(110) surface of ZnF$_2$, reaction ZnBr* + F* + SiBr4(g) → ZnBr2* + SiFBr3(g) at a top Zn atom (originally bonded to 5 F), lateral cell area of 1.65 nm² by ωB97M-V//r²SCAN+rVV10 (remark: not checked against measurements) → ΔE$_{rxn}$ for the ligand-uptake step -0.86 eV
amorphous ZrF$_4$, reaction ZrCl* + F* + SiCl4(g) → ZrCl2* + SiFCl3(g) at a top Zr atom (originally bonded to 6 F), lateral cell area of 1.39 nm² by RPBE//r²SCAN+rVV10 (remark: not checked against measurements; a state may be metastable; one site of one small amorphous model) → ΔE$_{rxn}$ for the ligand-uptake step 0.19 eV
CuCl2(001), reaction Cu* + NMe3(g) → Cu(NMe3)* at a top Cu atom (originally bonded to 4 Cl), 1.67 nm² cell by rev-vdW-DF2//r²SCAN+rVV10 (remark: not checked against measurements; a lower magnetic state may exist; a state may be metastable; its electronic state is in doubt) → ΔE$_{rxn}$ for the ligand-uptake step -0.42 eV
(100) surface of HfF$_4$, reaction HfCl2* + F* + SiCl4(g) → HfCl3* + SiFCl3(g) at a top Hf atom (originally bonded to 6 F), lateral cell area of 1.52 nm² by rev-vdW-DF2//r²SCAN+rVV10 (remark: not checked against measurements; a state may be metastable) → ΔE$_{rxn}$ for the ligand-uptake step 0.11 eV